First-principles data

[r²SCAN on HSE06 geometries] monoclinic HfO2 (P21/c), interstitial W, charge +1, spin 1/2, about C1 symmetry: combined contribution of all hafnium atoms to the net spin magnetisation = 0.08 electrons, combined contribution of all oxygen atoms to the net spin magnetisation = 0.24 electrons, combined contribution of all tungsten atoms to the net spin magnetisation = 0.68 electrons